DD-RSH-CAM gives a Ce substitutional on Hf in ordered Hf0.5Zr0.5O2 in No. 2 (ordered phase of the alloy) a minimum Ce–O interatomic distance in charge state 0 of 2.14 Å, a displacement of Ce from the lattice site in charge state 0 of 0.06 Å, a minimum Ce–O interatomic distance in charge state -1 of 2.22 Å and a displacement of Ce from the lattice site in charge state -1 of 0.10 Å.

HSE06 gives a Ce substitutional on Ti in cubic perovskite strontium titanate a minimum Ce–O interatomic distance in charge state +2 of 2.10 Å, a displacement of Ce from the lattice site in charge state +2 of 0.18 Å, a minimum Ce–O interatomic distance in charge state 0 of 2.13 Å and a displacement of Ce from the lattice site in charge state 0 of 0.00 Å.